{"formula": "rutile TiO2", "sg": "P42/mnm", "measured": "TiO2 (anatase, I41/amd): electron mass = 1 m_e (smallest effective mass, slightly oxygen-deficient)", "xc": "r2SCAN", "remark": "doubtful", "electron band mass [m₀]": 0.88}
{"formula": "NaCu3OS", "sg": "R3m", "xc": "PBE+U+D3", "Voigt–Reuss–Hill shear modulus [GPa]": 4.63, "isotropic Young's modulus in the Voigt–Reuss–Hill (VRH) scheme [GPa]": 13.41, "c11 [GPa]": 45.51, "c12 [GPa]": 34.69, "c13 [GPa]": 47.94}
{"formula": "wurtzite AlAs", "sg": "P6_3mc", "case": "cell parameters taken from GaAs", "measured": "unstrained AlAs (F-43m): band gap = 2.16 eV (298 K)", "xc": "HSE06", "calculated band gap [eV]": 2.42}
{"formula": "VTaNbC3", "sg": "P-3m1", "case": "P-3m1 order with 0% unlike pairs", "xc": "PET-MAD-S 1.6 (machine-learned potential)", "heat of formation [eV per atom]": -0.65}
{"formula": "TiSn2S6", "case": "sheet", "xc": "r2SCAN+rVV10", "calculated smallest direct gap [eV]": 1.219}
{"formula": "Hf2GeSiO8", "sg": "C2/m", "xc": "vdW-DF-C09", "directional harmonic mean hole mass ⟨1/mh*⟩⁻¹ [m₀]": 1.713}
{"formula": "AlBP2", "sg": "P3m1", "xc": "HSE06@PBE", "calculated band gap [eV]": 1.31}
{"formula": "MnFeB2", "sg": "P21/m", "case": "-0.5% biaxial strain in the (001) plane", "xc": "MACE-MPA-0 (machine-learned potential)", "average volume per atom [Å³ per atom]": 7.8}
{"formula": "TiMoN2", "sg": "R-3m", "case": "at 6 GPa", "xc": "r2SCAN", "average volume per atom [Å³ per atom]": 9.6}
{"formula": "ZnO", "sg": "P6_3mc", "measured": "ZnO (wurtzite, P63mc): electron mass = 0.29 m_e (polaron mass, cyclotron resonance)", "xc": "r2SCAN", "electron band mass [m₀]": 0.18}
{"formula": "Hf2Zr2N3", "sg": "R3m", "case": "under biaxial strain of +1.6% in the (0001) plane, other dimensions fixed", "xc": "PET-OMat-S (machine-learned potential)", "elastic strain energy [meV per atom]": 10.23, "average in-plane stress (σxx + σyy)/2 (tensile > 0) [GPa]": 7.223}
{"formula": "NaNbO3", "sg": "R3m", "case": "under uniaxial strain of +1.6% in the [0001] direction", "xc": "PBEsol", "remark": "doubtful", "directional harmonic mean hole mass ⟨1/mh*⟩⁻¹ [m₀]": 1.631}
{"formula": "L12 LaPd3", "sg": "Pm-3m", "xc": "PBEsol", "N(E) within ~0.2 eV of EF [states/eV per atom]": 0.238, "mean Fermi speed [10⁵ m/s]": 7.483, "Voigt–Reuss–Hill shear modulus [GPa]": 53.73, "isotropic Young's modulus in the Voigt–Reuss–Hill (VRH) scheme [GPa]": 141.6, "c11 [GPa]": 193.5, "c12 [GPa]": 97.62}
{"formula": "Zr2GeO3", "sg": "P-6m2", "xc": "PBE", "remark": "doubtful: it includes the strain energy of another functional's geometry", "heat of formation [eV per atom]": -2.06}
{"formula": "Co3NiSi8", "sg": "C2/m", "xc": "PBEsol", "N(E) within ~0.4 eV of EF [states/eV per atom]": 0.281}
{"formula": "GeZr2O6", "sg": "C222", "xc": "PBEsol", "electron band mass [m₀]": 0.77}